Calculated properties

M08-SO gives LiOsCl6 [P-1] a net magnetic moment of 0.00 μB/atom.